First-principles data

GaAs (F-43m) with F on 6.25% of the As sites (1.4×10²¹ cm⁻³), periodically arranged neutral dopants, cell fixed to the undoped r2SCAN one, site point group mm2, spin-orbit interaction omitted; r²SCAN (remark: not checked against measurements; the host is distorted throughout the cell); change in energy on doping of the lowest level arising from the conduction band edge splitting: -2.124 eV; Bloch spectral weight of the lowest-lying level of the split CB edge: 8 %; ΔE of the second-lowest split CBM level (doped minus undoped): 0.213 eV; spectral weight of the second-lowest level formed by splitting of the conduction band edge Ec: 56 %; energy change from undoped to doped crystal for the third-lowest sublevel of the conduction band minimum: 0.709 eV; spectral weight of level 3 (third-lowest in energy) of the split conduction band edge: 11 %
Langmuir–Hinshelwood step MoOCl3* + Si* → MoOCl2* + SiCl* on the (110) surface of Mo precovered with 10.7 Si per nm², periodic surface cell of 1.12 square nanometres; r2SCAN+rVV10//rev-vdW-DF2 (remark: the same calculation in rev-vdW-DF2 missed its lab check on clean surfaces' barriers; the surface itself rearranges; an adsorbed state may be short-lived); energy barrier measured from the isolated adsorbed reactants: 0.44 eV
gas-phase protolysis Rh(MeCp)(chd) + HI → Rh(chd)I + MeCpH, MeCpH: 1-methylcyclopentadiene, chd: 1,3-cyclohexadiene; PW6B95-D3(BJ)//ωB97X-D3(BJ) (remark: the same calculation in ωB97M-V missed its lab check on activation energies; the saddle lies below the separated products); ΔH‡(298 K) relative to separated reactants on the singlet surface: 45.3 kJ/mol
aqueous Si(OH)-Ge at a corner of a ten-atom cage cut from silicon and capped with H, as on a (111) face, with Si elsewhere, before any attack on the bond shown by the dash; ωB97M-V/SMD//B3LYP-D4; Si–Ge(leaving group) Wiberg bond index: 0.96; IAO charge on the central Si atom: 0.59 e; IAO charge q(Ge) of the leaving atom: 0.07 e; E_HOMO: -9.025 eV; LUMO energy (may be a diffuse state): 0.227 eV
bare monoclinic HfO2(001), surface O atom (bonded to O and 2 Hf; level with the adsorbate-free surface's top heavy atom; one of 2 alike) beside reacted F2 (split into 2 × F (on Hf)), coverage 0.95 per nm²; r2SCAN ΔSCF on r2SCAN+rVV10 geometries (remark: its lab check passed, but had no case like this; the surface is metastable, as it has a lower form; other products may be lower; less sure, as electrons probably drifted into a level that the hole pulls down); O 1s binding energy (referenced to the vacuum level of the adsorbate-free surface, calibrated to one measured line): 537.78 eV; O 1s core-level shift with respect to the substrate line: 1.73 eV; screening component of the substrate-referenced oxygen 1s binding-energy shift: 0.37 eV
As_Ge at a Ge dangling bond with two Ge and one O back-bonds near the Ge(001)/GeO2 interface, at a depth of 0.8 Å in the Ge from interface 1; HISS (remark: one site in one model; shallow levels aren't counted); stable charge state throughout the Ge band gap: 0.00 e
α-cristobalite SiO2(101) slab bearing 4.9 single silanols (≡Si-OH) per square nanometer of surface, band of the bend of OH bonded to Hf and Si (one mode per cell) at the reacting site before the step O-HfCl3* + O → O-HfOCl2* + Cl (earlier: HfCl4 binds at O-H and loses Cl as HCl), slab model with a cell area of 1.6 nm²; r2SCAN+rVV10 (remark: such values missed their lab check in r2SCAN+rVV10); harmonic wavenumber: 1136 cm-1; harmonic frequency ω of the deuterated analog (D for H): 870 cm-1
bare, unpassivated NiSi(010) (space group No. 62, Pnma setting, b shortest), surface Ni atom (bonded to H and 5 Si, and to Si of the adsorbate; 0.2 Å above the adsorbate-free surface's top heavy atom) beside intact adsorbed SiH2(NEt2)2, coverage 0.44 × 10¹⁴ cm⁻²; PBEsol ΔSCF on r2SCAN+rVV10 geometries (remark: its lab check passed, but had no case like this; the thin slab distorts; the surface is metastable, as it has a lower form; its calibration, in a metal, may not carry over); Ni 2p3/2 BE (vs. EF, one-point calibration to experiment): 853.19 eV
an O vacancy near the interface of amorphous La2O3 on amorphous SiO2, 3.1 Å into the amorphous La2O3 from interface 1, at a site bonded to 4 La, Fermi level at the VBM of amorphous La2O3, against O2 molecules; HISS (remark: one site in one model; not converged with the cell's size; not checked against measurements); formation energy (q = -2): 16.46 eV
cubic zirconium carbide (Fm-3m), zinc impurity atoms dissolved, chemical-potential range limited by precipitation of the pure elements or by vacancies forming spontaneously, without other compounds as competing phases; RPBE on r2SCAN geometries (remark: not checked against measurements); Q_int (equilibrium, Zr-rich, from the most stable site): 4.98 eV; Q_int (equilibrium, C-rich, from the most stable site): 4.10 eV
GaN(0001) surface with Cl at three-quarter coverage with respect to the top Ga layer, recoil ejection of Cl from the surface, Cl atom 0.24 Å below the topmost atom, with 2 Cl-Ga bonds to the surface, recoil along the outward surface normal, 1.05 nm² cell, 0 K; r²SCAN (remark: not checked against measurements); energy cost of removing a neutral chlorine atom with all atomic positions fixed: 4.36 eV
hydroxylated monoclinic ZrO2(-111), with 4.5 bridging OH per nm², surface Zr atom (bonded to 6 O, and to Cl of the adsorbate; 1.5 Å below the adsorbate-free surface's top heavy atom) beside reacted SOCl2 (split into OS (on O and Zr), HCl (with H from the slab, on Zr) and Cl (on Zr)), coverage 0.75 per nm²; PBEsol ΔSCF on r2SCAN+rVV10 geometries (remark: its lab check passed, but had no case like this; its calibration, in a metal, may not carry over; other products may be lower; less sure for a transition metal in a compound); Zr 3d5/2 binding energy (referenced to the vacuum level of the adsorbate-free surface, calibrated to one measured line): 185.93 eV
•N≡Ga3 dangling bond with an added F, near the interface of SiO2 on polar-face GaN, interface 2 (SiO2 on N-polar GaN(000-1)), 1.1 Å into the GaN; HISS (remark: one site in one model; one charge is only metastable; a lower structure may be missing; the carrier is trapped on other atoms nearby; the same calculation in HSE06 missed its lab check); thermodynamic charge transition level ε(+2/+1) referenced to the GaN valence band maximum: -0.20 eV
GaSb (F-43m) at a substitutional Sc doping level of 5.5×10²⁰ cm⁻³ (Ga-site dopant fraction x = 3.12%), neutral dopants in a periodic supercell, lattice constants fixed at the undoped r2SCAN+rVV10 values, without SOC; TASK on r2SCAN geometries (remark: not checked against measurements); free-carrier-to-dopant ratio n_free/N_dop (carriers in host bands): 0.00
zinc-blende gallium arsenide (F-43m), Be substituting for Ga next to a vacancy on the As sublattice, charge +2, atom: As with 1 Be at 2.21 Å and 3 Ga at 2.45 to 2.47 Å, 2.2 Å from the defect; HSE06 ΔSCF on r2SCAN geometries (remark: such values missed their lab check; one k-point can split like atoms by about 0.3 eV); binding-energy shift of the As 3d photoemission peak from its position in the defect-free material: 0.26 eV
4H-silicon carbide (P63mc), B substituting for C next to Ge substituting for Si, 4H polytype, charge -1, on the C site with 4 Si at 1.89 Å and the Si site with 4 C at 1.89 to 1.90 Å, atom: Si with 1 B at 1.90 Å and 3 C at 1.90 to 1.91 Å, 1.9 Å from the defect; PBEsol ΔSCF on r2SCAN geometries (remark: such values missed their lab check; the frozen core may make Si's shifts 10 to 20% too large); ΔEB(Si 2p) relative to the same site in the perfect lattice: -1.12 eV; ΔEB(Si 2p) relative to the perfect-crystal Si site average: -1.10 eV
cubic yttrium oxide (Ia-3), Ca substituting for Y, lattice site of multiplicity 8 and Wyckoff letter a, bonded to 6 O, bond lengths averaging 2.28 Å; r²SCAN; unpaired-spin count for q = +1: 0.0
cubic IrAl (Pm-3m), vacancy-assisted Os migration, substituting for Ir, as a complex with a vacant Ir site; r²SCAN; QTAIM (Bader) net atomic charge of Os at the saddle point: -1.72 e; transition-state osmium magnetic moment: 0 μB; saddle-point relaxation volume: 2.0 Å³; nearest osmium-aluminum distance at the transition state: 2.33 Å; nearest osmium-iridium distance at the transition state: 2.60 Å
B1 magnesium oxide, Zr substituting for Mg, spin state with total moment 0 μB for defect charge +2 and 1 μB for defect charge +1; HISS (remark: such values missed their lab check); free-to-bound emission linewidth at 0 K (hole capture in charge state +1): 0.77 eV
fluorinated α-Al2O3(0001) with 15.3 F/nm², ligand transfer F* + GaCl3 → Cl* + GaFCl2, which hands Cl to a top Al atom (originally bonded to 3 O and 3 F), in-plane supercell area: 1.37 nm2; rev-vdW-DF2//r2SCAN+rVV10 (remark: not checked against measurements; a surface atom is also pulled from its site); energy of the adsorbed product state with respect to the separated reactants: 1.56 eV
reaction Ti(N(CH3)2)3(Cp)* + H* → Ti(N(CH3)2)3* + CpH* on Si/Ti-terminated C54-TiSi2(131) (axes a < b < c); harmonic transition-state theory on RPBE//rev-vdW-DF2 (remark: an adsorbate's ring lies on the surface, and has nearly left its metal; only an estimate, as no saddle converged); log10 of the forward rate coefficient in s⁻¹ per surface site at 200 °C, for unit coverages of the reactants: 8.0; log10 of the forward rate coefficient in s⁻¹ per surface site at 300 °C, for unit coverages of the reactants: 8.7; log10 of the forward rate coefficient in s⁻¹ per surface site at 400 °C, for unit coverages of the reactants: 9.2
bare In0.5Ga0.5As(110), surface Ga atom (bonded to 3 As, and to O of the adsorbate; 0.6 Å below the adsorbate-free surface's top heavy atom) beside intact adsorbed iPrOH, coverage 0.69 per nm²; r2SCAN+rVV10 (remark: the alloy is an ordered stand-in); shortest Ga-As bond distance: 2.45 Å; largest bonded Ga–As distance: 2.47 Å; r(Ga_surf–O_ads): 2.06 Å
intermediate in the aqueous cleavage of the Si-O bond of Si(OSiH3)3-OH (a cluster model of SiO2) by water (helped by NH4⁺), 3 further explicit waters, etchant at 1 mol/L, associative path; at this point: adduct; ωB97M-V/SMD//B3LYP-D4; Si–O(leaving group) Wiberg bond index: 0.67; IAO charge on the central Si atom: 1.85 e; IAO charge q(O) of the leaving atom: -0.88 e
amorphous Ga-Zn oxide (Ga:Zn = 2:1), O atom (bonded to 3 Ga; 3.07 Å from the defect) at an O vacancy (charge +2; the missing O was bonded to 2 Ga and 1 Zn; nearest metals Zn at 2.2 Å, Ga at 2.7 Å, Ga at 3.3 Å, Ga at 3.5 Å and Zn at 3.5 Å); r²SCAN (remark: not checked against measurements; a learned potential made the glass; without the cell's charged background, about 0.2 eV higher per unit of positive charge; with the core hole its sign may differ); O 1s BE shift (initial state only) vs. mean O BE of the defect-free film: 0.30 eV; O 1s BE shift (initial state only, same atom, defective minus pristine): -0.27 eV
SiH2I adsorbed on Ru/Si-terminated CsCl-type RuSi(110) precovered with 2.1 tmm per nm², 0.97 nm² cell, tmm: trimethylenemethane; optB88-vdW//rev-vdW-DF2 (remark: the same calculation in rev-vdW-DF2 missed its lab check on clean surfaces); E_form (ref. SiH4(g), HI(g), H2(g)): -2.46 eV; coverage-induced change in adsorption energy from the clean surface (positive if weaker): -0.20 eV
amorphous In-Zn oxide (In:Zn = 1:5), O atom (bonded to 2 In and 3 Zn; 3.92 Å from the defect) at interstitial H (charge +1; as a hydroxyl; nearest metals Zn at 2.3 Å, Zn at 2.4 Å, In at 2.5 Å, In at 2.7 Å and Zn at 2.9 Å); HSE06 on r2SCAN geometries (remark: such values missed their lab check; a learned potential made the glass; the sign means little, as η is near 1); ¹⁷O quadrupole coupling constant (C_Q): 1.06 MHz
bare (0001)-oriented cobalt surface, surface Co atom (bonded to 9 Co, and to 2 C of the adsorbate; 0.3 Å above the adsorbate-free surface's top heavy atom) beside the adsorbed product of the step W(CO)5* → W(CO)4* + CO* (earlier: W(CO)6 dissociates at its bond to CO), coverage 1.19 × 10¹⁴ cm⁻²; PBEsol ΔSCF on r2SCAN+rVV10 geometries (remark: its lab check passed, but had no case like this; the product may have lower forms; about the mean of a spin-split line); Co 2p3/2 core-level shift with respect to the substrate line: 0.33 eV
transition state of the gas-phase abstraction Ir(Me-amd)(CO)2 + NH2 → Ir(CH3NC(CH3)NCH2)(CO)2 + NH3, doublet path; Me-amd: N,N'-dimethylacetamidinate; ωB97X-D3(BJ); absolute frequency of the imaginary mode: 493 cm-1; r(Ir–N) for the extra bond linking the two reactants: 2.06 Å; Mayer bond order of the extra iridium–nitrogen bond connecting the two reactant fragments: 0.70; net charge of the first reactant fragment from Hirshfeld population analysis: 0.10 e; summed atomic spin populations Σρ_spin of the reactant 1 fragment: 0.88
As vacancy near the interface of Al2O3 on As-terminated GaAs(001), 6.5 Å into the GaAs from interface 1, the upper As-terminated (001) face of GaAs against Al2O3, at a site bonded to 4 Ga; HSE06 (remark: one site in one model; not converged with the cell's size; this method missed its lab check); disproportionation energy U_eff for 2 D^q → D^(q+1) + D^(q−1), q = 0: -0.11 eV
V_O with added F near the a-Al2O3/a-SiO2 interface, z = 0.5 Å into amorphous Al2O3, with z = 0 at interface 2; HSE06 (remark: one site in one model; this method missed its lab check); E(+1/-1) − EV, with EV of amorphous Al2O3: 4.64 eV
amorphous In-Ga-Zn oxide (In:Ga:Zn = 4:2:3), In atom (neighbours O at 2.06, 2.10, 2.11, 2.11 and 2.28 Å; nearest metal Zn at 2.99 Å; 2.26 Å from the defect) at an O vacancy (charge +2; the missing O was bonded to 4 In; nearest metals In at 2.3 Å, In at 2.5 Å, In at 2.6 Å, Zn at 3.2 Å and In at 3.4 Å); r²SCAN (remark: such values missed their lab check, which had only other elements; a learned potential made the glass); ¹¹⁵In quadrupolar coupling constant C_Q: 211 MHz; asymmetry parameter η of the electric field gradient tensor: 0.17
2H-aluminum nitride, Y substituting for Al next to a H interstitial, Q = 0, S = 1/2, point group ~Cs; r2SCAN on HSE06 geometries (remark: this charge is never the stable one); summed spin population Σρ(Al): 0.06 electrons; summed spin population Σρ(H): 0.51 electrons; summed spin population Σρ(N): 0.42 electrons; summed spin population Σρ(Y): 0.02 electrons